DFT results

| Formula | Space group | Case | measured | Theory | Remark | Formation energy E_f [eV] |
|---|---|---|---|---|---|---|
| NaCl-type stannous selenide | - | neutral Se_Sn, 32-atom cell, Se-rich | - | optB86b-vdW | doubtful: it includes the strain energy of another functional's geometry | 0.8 |
| Al4PAs3 | Amm2 | neutral As vacancy (site 2 of 2), 32-atom cell, from the pure elements | - | DFT (PBE) | - | 3.9 |
| cubic perovskite RbMgF3 | Pm-3m | neutral Mg vacancy, 40-atom cell, from the pure elements | - | SevenNet-0 (machine-learned potential) | - | 11.2 |
| spinel tritin tetranitride | Fd3̄m | neutral V_Sn (6-fold site), 28-atom cell, Sn-rich | - | vdW-DF-C09 | doubtful: it includes the strain energy of another functional's geometry | 7.7 |
| cadmium(II) telluride | P3m1 | neutral V_Cd, 36-atom cell, Cd-rich | - | DFT (PBEsol) | - | 2.4 |
| manganese monoselenide | P3̄m1 | neutral V_Se, 36-atom cell, Se-rich | - | LAK | doubtful: it includes the strain energy of another functional's geometry | 2.9 |
| NaSbSeTe | Pmn2₁ | neutral Seᵢ, 32-atom cell, from the pure elements | - | PBEsol+D3 | doubtful: it includes the strain energy of another functional's geometry | 1.0 |
| CuSnF₆ | P1̄ | neutral V_Cu, 32-atom cell, from the pure elements | - | DFT (PBEsol) | - | 4.3 |
| W2MoN3 | P-6m2 | neutral N vacancy (next to 3 Mo and 3 W), 24-atom cell, from the pure elements | - | DFT (PBEsol) | - | 0.5 |
| wurtzite GaN | P63mc | neutral N vacancy, under +2% of biaxial strain in the (0001) plane, 36-atom cell, Ga-rich | - | r2SCAN+D3(BJ) | - | 3.1 |
| zirconium chloronitride | - | neutral V_Zr in a sheet, 24-atom cell, from the pure elements | - | DFT (PBEsol) | - | 12.5 |
| LiOH | - | neutral H vacancy in a sheet, 24-atom cell, from the pure elements | - | revPBE | doubtful: it includes the strain energy of another functional's geometry | 2.9 |
| Zr₂Ga | I4/mcm | neutral V_Zr, 24-atom cell, Zr-rich | - | DFT (PBE) | - | 3.3 |
| WTiSe₂Te₂ | P6̄m2 | neutral Se_Te, 24-atom cell, from the pure elements | - | PET-MAD-S 1.6 (machine-learned potential) | doubtful: it includes the strain energy of another functional's geometry | -1.0 |
| La2Ti2SiO9 | C2/m | neutral Ti vacancy (site 1 of 2), 28-atom cell, from the pure elements | - | DFT (PBEsol) | - | 15.0 |
| fcc gold | - | neutral V_Au, 27-atom cell, from the pure elements | Au (Fm-3m): vacancy formation energy = 0.97 eV (mean of at least ten determinations) | DFT (PBEsol) | - | 0.4 |
| 3R graphite (carbon) | - | neutral Hᵢ, under -0.75% of biaxial strain in the (0001) plane, 32-atom cell, from the pure elements | - | DFT-LDA | doubtful: it includes the strain energy of another functional's geometry | 1.2 |
| KCaCO3F | P-6m2 | neutral Ca vacancy, 28-atom cell, from the pure elements | - | MACE-MPA-0 (machine-learned potential) | - | 9.3 |
| BiSb3S3Te3 | Cm | neutral Te interstitial, 30-atom cell, from the pure elements | - | PBE+D3(BJ) | - | 1.2 |
| Si₅C | Imm2 | neutral C_Si (next to 2 C), 30-atom cell, Si-rich | - | PET-MAD-S 1.6 (machine-learned potential) | - | 2.8 |
| Sc3InGa2N6 | Cm | neutral In-on-Sc antisite (site 2 of 3), 24-atom cell, from the pure elements | - | DFT (PBE) | doubtful: it includes the strain energy of another functional's geometry | 5.0 |
| ordered W₀.₈Mo₀.₂C | Cm | neutral V_C (site 5 of 5), 30-atom cell, from the pure elements | - | DFT (PBEsol) | - | 2.7 |
| CaPd₂P₂ | I4/mmm | neutral V_P, 25-atom cell, from the pure elements | - | r2SCAN meta-GGA | - | 1.8 |
| Rh2O3 | R-3c | neutral O interstitial, 40-atom cell, Rh-rich | - | rev-vdW-DF2 | doubtful: it includes the strain energy of another functional's geometry | 3.9 |